DFT results

PET-MAD-S 1.6 (machine-learned potential) predicts that Zr₂WTa₄C₇ (#8) (remark: without LO-TO splitting) has a top optical phonon of 639 cm⁻¹.
DFT-PBEsol predicts that AlF3 (Pm-3m) (+1.5% biaxial strain in the (111) plane) (remark: without LO-TO splitting) has a top optical phonon of 640 cm⁻¹.
DFT-PBEsol gives Al₂ScLuO₆ (#121) (remark: without LO-TO splitting) a top optical phonon of 838 cm⁻¹.
DFT-PBEsol predicts that In₆P₃As₂Sb (#115) (remark: without LO-TO splitting) has a top optical phonon of 306 cm⁻¹.